{"formula": "NbPt2", "sg": "Cmcm, No. 63", "case": "spin-paired calculation", "xc": "DFT (PBE)", "bulk elastic modulus [GPa]": 226}
{"formula": "MnCoB", "sg": "Fmmm, No. 69", "xc": "r2SCAN meta-GGA", "bulk elastic modulus [GPa]": 201}